Computed values

Formula  Space group  Case  Method  Remark  Energy per atom referenced to the R3̄c structure [meV/atom]
KBe2BO3F2  R32  started as C2  revTPSS  doubtful: it includes the strain energy of another functional's geometry  -0.01
ferroelectric NbLiO₃  R3c, no. 161  initial structure: R3c  r2SCAN  -  -32.46
LiBiO3  C2/m  -  PBEsol  -  25.02
LaAgO3  Pm-3m  -  revPBE  -  192.7
hexagonal Zr₃O  P6₃22, no. 182  -  LDA  doubtful: it includes the strain energy of another functional's geometry  5.16
beta-Ga₂O₃  C2/m, no. 12  -  GFN1-xTB (tight binding)  -  -115.7
rhombohedral FeLaO₃  R3̄c, no. 167  initial structure: R3c  PBE+rVV10L  doubtful: it includes the strain energy of another functional's geometry  -0.16
orthorhombic GaLaSe₃  Imma, no. 74  -  PBE  -  -1.21
A-type Sc₂O₃  -  -  PBEsol  -  74.25
orthorhombic ScYO₃  Imma, no. 74  -  WC  doubtful: it includes the strain energy of another functional's geometry  -29.04